Computed values

HSE predicts that the (001) surface of α-magnesium hydride (P4₂/mnm) (9.0 Å thick) has a conduction band minimum below the vacuum level of 1.67 eV.
HSE03 predicts that a 2D sheet of BiSbSeTe₂ (P2/m) (1 layer thick) has a conduction band minimum below the vacuum level of 4.39 eV.